Relaxed structures from a DFT study of SiMe3(NHSiMe3) adsorbed on fluorinated bixbyite Y2O3(111), with 3.1 bridging F per nm²

They can include metastable forms and reference structures, such as a clean host or a free molecule. Learned potentials proposed many of the starting structures, and made any amorphous part.

A slab (C6F12H19NO66Si2Y48), relaxed in r2SCAN+rVV10 with the first 43 atoms held:
154
Lattice="14.9658 0 0 -7.4829 12.9608 0 0 0 33" pbc="T T F"
F 4.047 0.017 5.001
F 12.923 3.493 5
F 5.474 9.456 5.006
F 0.049 6.609 5.212
F -1.782 9.61 5.212
F 1.732 9.696 5.212
O 3.622 6.319 5.573
O -3.82 6.661 5.574
O 0.197 12.935 5.573
O 10.936 0.109 5.799
O 9.258 3.16 5.781
O 2.113 3.43 5.799
O 5.593 3.358 5.781
O 7.597 6.435 5.781
O 9.4 9.412 5.8
Y -1.974 5.538 6.064
Y 3.67 8.479 6.064
Y -1.698 11.896 6.064
Y 3.773 2.04 6.223
Y 7.346 2.067 6.154
Y 11.31 2.242 6.223
Y 9.499 5.325 6.154
Y 5.602 5.561 6.154
Y 7.366 8.671 6.223
Y 0 8.637 6.348
Y 1.764 5.469 6.401
Y -3.626 8.694 6.401
Y 1.86 11.75 6.401
Y 0.272 2.369 6.498
Y -5.563 11.536 6.499
Y 5.291 12.004 6.497
O 1.866 0.789 6.745
O 13.347 1.215 6.743
O 7.237 10.947 6.746
O 5.519 0.789 7.097
O 11.52 4.381 7.097
O -0.263 4.499 7.071
O 5.409 7.783 7.095
O 3.713 10.479 7.072
O -3.451 10.934 7.072
O -1.658 7.551 7.281
O 1.77 7.746 7.28
O -0.112 10.617 7.281
O 7.581 2.319 8.298
O 5.696 5.231 8.299
O 9.161 5.402 8.296
O 11.038 1.949 8.456
O 3.653 2.421 8.459
O 7.753 8.584 8.456
O 2.035 5.147 8.616
O -4.041 8.621 8.617
O 2.009 12.146 8.621
O 0.251 2.142 8.717
O -5.746 11.667 8.719
O 5.494 12.102 8.722
Y 2.122 0.931 9.09
Y 13.095 1.366 9.089
Y 7.232 10.659 9.09
Y 5.638 1.331 9.187
Y 10.987 4.212 9.185
Y 5.815 7.411 9.187
Y 0.003 4.323 9.293
Y 7.478 4.318 9.346
Y -3.735 10.789 9.302
Y 3.726 10.793 9.319
Y 9.148 1.228 9.45
Y 9.323 7.307 9.446
Y 3.97 4.42 9.454
Y 1.873 7.282 9.514
Y -2.119 7.698 9.509
Y 0.263 10.938 9.517
O -0.242 6.49 9.883
O 1.986 9.492 9.905
O -1.725 9.926 9.869
O 4.033 0.005 9.995
O 12.936 3.486 9.988
O 5.481 9.47 9.99
O 7.218 0.066 10.167
O 11.298 6.213 10.166
O 3.925 6.672 10.165
O 5.789 3.22 10.375
O 9.274 3.401 10.373
O 7.373 6.333 10.369
O 13.191 0.892 11.317
O 1.662 1.101 11.318
O 7.613 10.979 11.322
O 9.568 0.856 11.54
O 0.264 4.135 11.514
O 9.429 7.855 11.531
O -4.015 10.639 11.542
O 3.444 4.246 11.55
O 3.745 11.115 11.569
O -1.878 7.833 11.82
O 0.263 10.683 11.836
O 1.625 7.417 11.862
Y -0.257 6.251 12.106
Y -1.9 10.061 12.099
Y 0.009 0.006 12.232
Y -1.759 3.167 12.193
Y 2.183 9.569 12.197
Y 5.63 9.87 12.188
Y -3.858 12.897 12.201
Y 3.649 6.379 12.397
Y -3.776 6.603 12.398
Y 0.13 12.936 12.392
Y 11.317 0.171 12.544
Y 1.956 3.077 12.54
Y 9.365 3.076 12.522
Y 5.459 3.308 12.525
Y 7.622 6.579 12.516
Y 9.178 9.708 12.555
O 4.069 8.507 12.74
O -2.102 5.209 12.815
O -1.911 12.192 12.805
O 7.37 2.201 12.891
O 9.374 5.283 12.884
O 5.709 5.474 12.889
O 3.803 1.961 13.068
O 11.36 2.324 13.06
O 7.278 8.683 13.083
F -0.053 2.027 13.391
F -5.697 11.996 13.393
F 5.78 11.957 13.369
F 1.896 5.146 13.582
F -4.091 8.582 13.655
F 2.023 12.171 13.695
H -0.717 8.748 13.79
H -0.903 10.415 14.464
C -0.917 9.342 14.69
H 4.508 10.755 14.816
H 4.688 6.957 14.864
H 2.954 6.542 15.043
H 5.68 9.439 15.008
H -1.909 9.066 15.058
H 2.014 10.416 15.06
N 1.971 9.399 15.183
H 0.678 6.532 15.268
C 3.811 7.031 15.514
C 4.857 9.974 15.492
Si 0.438 8.934 15.908
Si 3.467 8.819 15.953
C 0.421 7.088 16.175
H 4.031 6.447 16.412
H 5.265 10.483 16.369
H -0.58 6.777 16.486
H 1.119 6.76 16.948
H 0.122 10.939 17.325
C 0.035 9.86 17.478
C 3.33 8.886 17.826
H -0.998 9.656 17.77
H 2.588 8.203 18.242
H 4.3 8.599 18.244
H 3.106 9.893 18.187
H 0.678 9.59 18.315

A slab (C6F12H19NO66Si2Y48), relaxed in r2SCAN+rVV10 with the first 43 atoms held:
154
Lattice="14.9658 0 0 -7.4829 12.9608 0 0 0 33" pbc="T T F"
F 4.047 0.017 5.001
F 12.923 3.493 5
F 5.474 9.456 5.006
F 0.049 6.609 5.212
F -1.782 9.61 5.212
F 1.732 9.696 5.212
O 3.622 6.319 5.573
O -3.82 6.661 5.574
O 0.197 12.935 5.573
O 10.936 0.109 5.799
O 9.258 3.16 5.781
O 2.113 3.43 5.799
O 5.593 3.358 5.781
O 7.597 6.435 5.781
O 9.4 9.412 5.8
Y -1.974 5.538 6.064
Y 3.67 8.479 6.064
Y -1.698 11.896 6.064
Y 3.773 2.04 6.223
Y 7.346 2.067 6.154
Y 11.31 2.242 6.223
Y 9.499 5.325 6.154
Y 5.602 5.561 6.154
Y 7.366 8.671 6.223
Y 0 8.637 6.348
Y 1.764 5.469 6.401
Y -3.626 8.694 6.401
Y 1.86 11.75 6.401
Y 0.272 2.369 6.498
Y -5.563 11.536 6.499
Y 5.291 12.004 6.497
O 1.866 0.789 6.745
O 13.347 1.215 6.743
O 7.237 10.947 6.746
O 5.519 0.789 7.097
O 11.52 4.381 7.097
O -0.263 4.499 7.071
O 5.409 7.783 7.095
O 3.713 10.479 7.072
O -3.451 10.934 7.072
O -1.658 7.551 7.281
O 1.77 7.746 7.28
O -0.112 10.617 7.281
O 7.58 2.319 8.298
O 5.695 5.231 8.299
O 9.16 5.403 8.297
O 11.037 1.949 8.456
O 3.653 2.421 8.459
O 7.753 8.584 8.456
O 2.035 5.147 8.616
O -4.041 8.621 8.617
O 2.009 12.146 8.62
O 0.251 2.142 8.717
O -5.746 11.667 8.719
O 5.494 12.102 8.722
Y 2.122 0.931 9.09
Y 13.095 1.366 9.089
Y 7.232 10.659 9.09
Y 5.637 1.332 9.187
Y 10.986 4.212 9.185
Y 5.815 7.412 9.187
Y 0.002 4.323 9.293
Y 7.478 4.319 9.346
Y -3.735 10.789 9.302
Y 3.726 10.793 9.319
Y 9.148 1.229 9.449
Y 9.324 7.307 9.446
Y 3.969 4.42 9.455
Y 1.873 7.282 9.514
Y -2.119 7.698 9.509
Y 0.263 10.938 9.516
O -0.241 6.49 9.884
O 1.986 9.493 9.905
O -1.725 9.926 9.869
O 4.032 0.006 9.995
O 12.935 3.486 9.988
O 5.481 9.47 9.99
O 7.218 0.066 10.167
O 11.299 6.213 10.166
O 3.925 6.672 10.166
O 5.788 3.22 10.376
O 9.274 3.401 10.373
O 7.373 6.333 10.37
O 13.191 0.892 11.316
O 1.662 1.102 11.318
O 7.612 10.98 11.322
O 9.567 0.856 11.539
O 0.263 4.133 11.512
O 9.43 7.855 11.531
O -4.015 10.64 11.542
O 3.443 4.248 11.552
O 3.744 11.115 11.569
O -1.876 7.833 11.822
O 0.263 10.684 11.837
O 1.625 7.418 11.861
Y -0.254 6.249 12.108
Y -1.9 10.061 12.099
Y 0.009 0.006 12.231
Y -1.76 3.167 12.192
Y 2.181 9.569 12.197
Y 5.629 9.871 12.188
Y -3.859 12.898 12.201
Y 3.648 6.381 12.397
Y -3.775 6.603 12.398
Y 0.13 12.937 12.391
Y 11.316 0.172 12.544
Y 1.954 3.077 12.54
Y 9.365 3.077 12.522
Y 5.458 3.308 12.525
Y 7.622 6.579 12.516
Y 9.178 9.708 12.554
O 4.069 8.507 12.741
O -2.101 5.209 12.815
O -1.912 12.193 12.805
O 7.369 2.201 12.891
O 9.375 5.284 12.884
O 5.708 5.475 12.891
O 3.802 1.962 13.068
O 11.359 2.325 13.06
O 7.278 8.683 13.083
F -0.054 2.027 13.391
F -5.697 11.996 13.392
F 5.779 11.958 13.369
F 1.881 5.15 13.577
F -4.091 8.583 13.655
F 2.023 12.174 13.696
H -0.739 8.746 13.805
H -0.911 10.425 14.459
C -0.927 9.355 14.698
H 4.515 10.748 14.805
H 4.671 6.945 14.875
H 2.929 6.553 15.032
H 5.677 9.422 14.997
H -1.917 9.089 15.078
H 2.015 10.426 15.053
N 1.967 9.411 15.179
H 0.652 6.549 15.298
C 3.787 7.03 15.514
C 4.859 9.965 15.481
Si 3.461 8.823 15.948
Si 0.434 8.959 15.913
C 0.411 7.116 16.202
H 3.987 6.442 16.414
H 5.273 10.473 16.356
H -0.589 6.815 16.526
H 1.114 6.791 16.971
H 0.121 10.984 17.301
C 0.042 9.907 17.473
C 3.331 8.899 17.822
H -0.988 9.703 17.779
H 2.581 8.228 18.244
H 4.299 8.601 18.237
H 3.122 9.911 18.178
H 0.695 9.653 18.308

A slab (C6F12H19NO66Si2Y48), relaxed in r2SCAN+rVV10 with the first 43 atoms held:
154
Lattice="14.9658 0 0 -7.4829 12.9608 0 0 0 33" pbc="T T F"
F 4.047 0.017 5.001
F 12.923 3.493 5
F 5.474 9.456 5.006
F 0.049 6.609 5.212
F -1.782 9.61 5.212
F 1.732 9.696 5.212
O 3.622 6.319 5.573
O -3.82 6.661 5.574
O 0.197 12.935 5.573
O 10.936 0.109 5.799
O 9.258 3.16 5.781
O 2.113 3.43 5.799
O 5.593 3.358 5.781
O 7.597 6.435 5.781
O 9.4 9.412 5.8
Y -1.974 5.538 6.064
Y 3.67 8.479 6.064
Y -1.698 11.896 6.064
Y 3.773 2.04 6.223
Y 7.346 2.067 6.154
Y 11.31 2.242 6.223
Y 9.499 5.325 6.154
Y 5.602 5.561 6.154
Y 7.366 8.671 6.223
Y 0 8.637 6.348
Y 1.764 5.469 6.401
Y -3.626 8.694 6.401
Y 1.86 11.75 6.401
Y 0.272 2.369 6.498
Y -5.563 11.536 6.499
Y 5.291 12.004 6.497
O 1.866 0.789 6.745
O 13.347 1.215 6.743
O 7.237 10.947 6.746
O 5.519 0.789 7.097
O 11.52 4.381 7.097
O -0.263 4.499 7.071
O 5.409 7.783 7.095
O 3.713 10.479 7.072
O -3.451 10.934 7.072
O -1.658 7.551 7.281
O 1.77 7.746 7.28
O -0.112 10.617 7.281
O 7.589 2.308 8.305
O 5.701 5.232 8.299
O 9.165 5.397 8.301
O 11.034 1.942 8.468
O 3.648 2.425 8.459
O 7.761 8.579 8.458
O 2.036 5.156 8.617
O -4.042 8.612 8.616
O 2.001 12.151 8.622
O 0.251 2.146 8.715
O -5.75 11.667 8.717
O 5.503 12.101 8.714
Y 2.116 0.932 9.087
Y 13.098 1.363 9.09
Y 7.235 10.654 9.093
Y 5.639 1.333 9.192
Y 10.987 4.2 9.189
Y 5.826 7.405 9.185
Y 0.005 4.327 9.296
Y -3.739 10.786 9.295
Y 3.737 10.795 9.29
Y 7.483 4.31 9.351
Y 9.138 1.217 9.488
Y 3.971 4.425 9.454
Y 1.872 7.29 9.515
Y 9.329 7.298 9.457
Y -2.118 7.694 9.509
Y 0.234 10.951 9.517
O -0.239 6.494 9.885
O 1.982 9.515 9.889
O -1.744 9.914 9.88
O 4.025 0.007 9.983
O 12.942 3.481 9.99
O 5.487 9.454 9.988
O 7.204 0.063 10.192
O 11.305 6.204 10.176
O 3.927 6.689 10.174
O 5.781 3.229 10.366
O 9.278 3.391 10.39
O 7.383 6.325 10.376
O 13.199 0.87 11.319
O 1.643 1.093 11.319
O 7.613 10.977 11.328
O 0.276 4.148 11.52
O 3.442 4.257 11.548
O -4.037 10.643 11.517
O 3.796 11.128 11.495
O 9.545 0.83 11.595
O 9.447 7.838 11.551
O -1.865 7.824 11.837
O 0.213 10.664 11.822
O 1.624 7.457 11.851
Y -0.243 6.271 12.114
Y 2.194 9.656 12.123
Y -1.941 10.031 12.12
Y -1.752 3.166 12.194
Y 5.629 9.849 12.192
Y -3.888 12.892 12.174
Y 7.485 12.954 12.251
Y 3.64 6.413 12.402
Y -3.762 6.592 12.405
Y 11.337 0.14 12.53
Y 1.956 3.093 12.543
Y 9.364 3.053 12.544
Y 5.445 3.323 12.518
Y 7.627 6.568 12.525
Y 9.179 9.706 12.548
Y 0.113 12.905 12.464
O 7.342 2.188 12.848
O -2.089 5.205 12.817
O 4.019 8.555 12.813
O -1.965 12.171 12.834
O 9.38 5.269 12.912
O 5.697 5.493 12.887
O 11.377 2.303 13.037
O 3.793 1.95 13.05
O 7.286 8.673 13.062
F -0.052 2.029 13.396
F 5.758 11.892 13.403
F -5.697 11.986 13.401
F 2.097 11.883 13.53
F 1.961 5.178 13.59
F -3.981 8.673 13.598
H -0.148 10.073 14.044
H -1.423 12.856 14.729
H 9.379 1.484 14.809
H -1.763 9.859 14.829
H 5.12 2.275 14.928
C -0.682 9.944 14.993
H 6.306 3.62 15.09
H 8.966 3.142 15.333
N -0.581 12.897 15.314
H -0.357 9.006 15.45
C 8.95 2.083 15.616
C 5.876 2.736 15.574
H 2.125 11.324 15.809
Si 7.21 1.503 16.049
Si -0.311 11.383 16.151
H 9.635 1.982 16.462
H 5.35 3.091 16.464
C 1.472 11.298 16.684
H 1.668 10.377 17.239
H -2.493 11.303 17.331
H 1.749 12.132 17.332
C -1.452 11.127 17.613
C 7.157 1.419 17.924
H -1.379 10.094 17.966
H 6.158 1.175 18.289
H 7.413 2.411 18.311
H 7.862 0.712 18.363
H -1.219 11.78 18.454

A slab (C6F12H19NO66Si2Y48), relaxed in r2SCAN+rVV10 with the first 43 atoms held:
154
Lattice="14.9658 0 0 -7.4829 12.9608 0 0 0 33" pbc="T T F"
F 4.047 0.017 5.001
F 12.923 3.493 5
F 5.474 9.456 5.006
F 0.049 6.609 5.212
F -1.782 9.61 5.212
F 1.732 9.696 5.212
O 3.622 6.319 5.573
O -3.82 6.661 5.574
O 0.197 12.935 5.573
O 10.936 0.109 5.799
O 9.258 3.16 5.781
O 2.113 3.43 5.799
O 5.593 3.358 5.781
O 7.597 6.435 5.781
O 9.4 9.412 5.8
Y -1.974 5.538 6.064
Y 3.67 8.479 6.064
Y -1.698 11.896 6.064
Y 3.773 2.04 6.223
Y 7.346 2.067 6.154
Y 11.31 2.242 6.223
Y 9.499 5.325 6.154
Y 5.602 5.561 6.154
Y 7.366 8.671 6.223
Y 0 8.637 6.348
Y 1.764 5.469 6.401
Y -3.626 8.694 6.401
Y 1.86 11.75 6.401
Y 0.272 2.369 6.498
Y -5.563 11.536 6.499
Y 5.291 12.004 6.497
O 1.866 0.789 6.745
O 13.347 1.215 6.743
O 7.237 10.947 6.746
O 5.519 0.789 7.097
O 11.52 4.381 7.097
O -0.263 4.499 7.071
O 5.409 7.783 7.095
O 3.713 10.479 7.072
O -3.451 10.934 7.072
O -1.658 7.551 7.281
O 1.77 7.746 7.28
O -0.112 10.617 7.281
O 7.58 2.321 8.298
O 5.7 5.228 8.297
O 9.165 5.406 8.298
O 11.039 1.953 8.455
O 3.652 2.418 8.459
O 7.757 8.581 8.456
O 2.035 5.143 8.616
O -4.035 8.625 8.624
O 2.007 12.151 8.614
O 0.249 2.142 8.717
O -5.745 11.662 8.725
O 5.498 12.102 8.717
Y 2.118 0.928 9.092
Y 13.092 1.366 9.087
Y 7.23 10.653 9.089
Y 5.638 1.328 9.189
Y 10.992 4.218 9.187
Y 5.822 7.406 9.184
Y 0 4.322 9.297
Y 7.483 4.317 9.347
Y -3.729 10.786 9.323
Y 3.731 10.801 9.297
Y 9.15 1.231 9.448
Y 9.329 7.308 9.449
Y 3.973 4.415 9.452
Y 1.874 7.27 9.502
Y -2.114 7.714 9.525
Y 0.245 10.947 9.512
O -0.255 6.488 9.886
O 1.98 9.498 9.868
O -1.729 9.927 9.909
O 4.023 0.005 9.998
O 12.939 3.483 9.987
O 5.472 9.458 9.986
O 7.225 0.071 10.16
O 11.307 6.222 10.172
O 3.935 6.668 10.161
O 5.79 3.217 10.376
O 9.28 3.408 10.374
O 7.379 6.33 10.374
O 13.172 0.886 11.314
O 1.649 1.103 11.322
O 7.592 10.972 11.312
O 9.57 0.868 11.537
O 0.268 4.14 11.526
O 3.441 4.235 11.544
O 9.441 7.856 11.534
O 3.753 11.119 11.528
O -4.005 10.635 11.584
O 1.642 7.401 11.792
O 0.262 10.684 11.836
O -1.863 7.847 11.886
Y -0.25 6.257 12.11
Y 2.194 9.587 12.103
Y 14.948 0 12.224
Y -1.764 3.16 12.191
Y 5.616 9.853 12.19
Y -1.874 10.074 12.186
Y -3.876 12.896 12.201
Y 3.648 6.383 12.384
Y -3.782 6.602 12.401
Y 0.143 12.941 12.396
Y 11.31 0.158 12.547
Y 1.954 3.082 12.549
Y 9.371 3.075 12.525
Y 5.455 3.303 12.524
Y 7.616 6.569 12.523
Y 9.154 9.706 12.548
O -1.906 12.233 12.748
O -2.114 5.2 12.787
O 4.031 8.519 12.796
O 7.372 2.208 12.901
O 9.378 5.283 12.89
O 5.699 5.468 12.888
O 3.796 1.959 13.092
O 11.361 2.315 13.069
O 7.267 8.671 13.058
F -0.064 2.023 13.391
F 5.75 11.9 13.389
F -5.782 11.989 13.355
F 1.954 5.183 13.595
H 0.556 8.634 13.639
F 2.044 12.13 13.627
F -4.138 8.573 13.725
C 0.93 8.887 14.637
H -3.991 11.377 14.577
H -1.6 6.661 14.667
H 1.252 9.935 14.656
H 1.776 8.236 14.868
H 3.933 0.074 15.033
H 6.603 0.336 15.064
H -2.656 9.301 15.088
H 0.271 11.955 15.225
N -1.767 9.775 15.265
C -3.644 12.007 15.396
C -1.161 6.907 15.639
C -0.565 12.469 15.707
H -0.354 6.19 15.821
Si -0.528 8.652 15.787
Si -2.027 11.344 16.044
H -4.431 11.994 16.153
H -1.937 6.711 16.383
H -0.174 12.907 16.629
C 0.116 8.921 17.517
H 0.91 8.191 17.698
H 0.553 9.913 17.651
C -2.249 11.214 17.904
H -2.976 10.444 18.172
H -0.649 8.778 18.281
H -2.648 12.17 18.259
H -1.33 11.022 18.456

A slab (C6F12H19NO66Si2Y48), relaxed in r2SCAN+rVV10 with the first 43 atoms held:
154
Lattice="14.9658 0 0 -7.4829 12.9608 0 0 0 33" pbc="T T F"
F 4.047 0.017 5.001
F 12.923 3.493 5
F 5.474 9.456 5.006
F 0.049 6.609 5.212
F -1.782 9.61 5.212
F 1.732 9.696 5.212
O 3.622 6.319 5.573
O -3.82 6.661 5.574
O 0.197 12.935 5.573
O 10.936 0.109 5.799
O 9.258 3.16 5.781
O 2.113 3.43 5.799
O 5.593 3.358 5.781
O 7.597 6.435 5.781
O 9.4 9.412 5.8
Y -1.974 5.538 6.064
Y 3.67 8.479 6.064
Y -1.698 11.896 6.064
Y 3.773 2.04 6.223
Y 7.346 2.067 6.154
Y 11.31 2.242 6.223
Y 9.499 5.325 6.154
Y 5.602 5.561 6.154
Y 7.366 8.671 6.223
Y 0 8.637 6.348
Y 1.764 5.469 6.401
Y -3.626 8.694 6.401
Y 1.86 11.75 6.401
Y 0.272 2.369 6.498
Y -5.563 11.536 6.499
Y 5.291 12.004 6.497
O 1.866 0.789 6.745
O 13.347 1.215 6.743
O 7.237 10.947 6.746
O 5.519 0.789 7.097
O 11.52 4.381 7.097
O -0.263 4.499 7.071
O 5.409 7.783 7.095
O 3.713 10.479 7.072
O -3.451 10.934 7.072
O -1.658 7.551 7.281
O 1.77 7.746 7.28
O -0.112 10.617 7.281
O 7.582 2.319 8.3
O 5.707 5.236 8.301
O 9.17 5.415 8.305
O 11.039 1.943 8.459
O 3.654 2.429 8.459
O 7.764 8.582 8.468
O 2.044 5.15 8.615
O -4.043 8.615 8.621
O 1.997 12.142 8.618
O 0.252 2.143 8.716
O -5.751 11.673 8.715
O 5.495 12.1 8.716
Y 2.12 0.935 9.093
Y 13.098 1.361 9.086
Y 7.233 10.658 9.091
Y 5.638 1.34 9.186
Y 10.99 4.213 9.192
Y 5.833 7.412 9.188
Y 0.009 4.325 9.294
Y -3.736 10.797 9.29
Y 3.729 10.798 9.297
Y 7.49 4.322 9.352
Y 9.146 1.223 9.455
Y 3.979 4.426 9.457
Y 1.877 7.276 9.508
Y 9.341 7.302 9.487
Y -2.12 7.685 9.516
Y 0.231 10.934 9.516
O -0.233 6.489 9.877
O 1.975 9.503 9.885
O -1.751 9.917 9.889
O 4.032 0.022 9.988
O 12.946 3.479 9.983
O 5.478 9.464 9.99
O 7.207 0.054 10.175
O 11.307 6.205 10.191
O 3.938 6.685 10.175
O 5.795 3.228 10.376
O 9.277 3.39 10.367
O 7.389 6.337 10.39
O 13.195 0.873 11.319
O 1.651 1.101 11.328
O 7.61 10.993 11.32
O 9.556 0.85 11.549
O 0.283 4.139 11.516
O -4.055 10.682 11.494
O 3.749 11.122 11.521
O 3.453 4.259 11.551
O 9.473 7.849 11.595
O 1.638 7.428 11.835
O -1.86 7.81 11.82
O 0.211 10.636 11.852
Y -0.235 6.26 12.117
Y 2.17 9.609 12.113
Y -1.98 10.03 12.124
Y -1.74 3.144 12.173
Y 5.613 9.857 12.194
Y -3.863 12.909 12.192
Y 0.002 0.002 12.252
Y 3.655 6.403 12.404
Y 0.107 12.905 12.404
Y 11.306 0.145 12.544
Y 1.97 3.092 12.548
Y 9.364 3.053 12.52
Y 5.464 3.319 12.526
Y -3.749 6.605 12.463
Y 7.639 6.581 12.544
Y 9.173 9.747 12.53
O -2.075 5.17 12.834
O 9.4 5.264 12.849
O 4.017 8.545 12.818
O -1.938 12.161 12.814
O 7.36 2.185 12.889
O 5.713 5.486 12.912
O 7.28 8.699 13.035
O 3.811 1.97 13.062
O 11.379 2.307 13.051
F -0.05 2.031 13.401
F 5.75 11.899 13.396
F -5.697 11.998 13.403
F -3.854 8.839 13.526
F 1.965 5.171 13.599
F 2.015 12.073 13.594
H -1.119 7.798 14.026
H -2.907 5.325 14.726
H -0.136 6.494 14.807
H 9.033 7.4 14.788
H 10.458 3.33 14.937
C -0.739 7.396 14.972
H 8.705 3.687 15.121
N -3.357 6.036 15.315
H 7.798 6.237 15.351
H -0.075 8.139 15.422
C 9.691 3.757 15.593
C 8.731 6.75 15.613
H -3.318 9.17 15.789
Si 10.098 5.53 16.056
Si -2.169 7.021 16.139
H 8.491 7.413 16.448
H 9.658 3.127 16.486
C -2.96 8.625 16.665
H -2.242 9.252 17.199
H -1.019 5.171 17.329
H -3.811 8.469 17.331
C -1.377 6.166 17.605
C 10.202 5.547 17.93
H -0.512 6.741 17.947
H 10.91 4.804 18.303
H 9.215 5.285 18.325
H 10.47 6.516 18.355
H -2.055 6.055 18.451
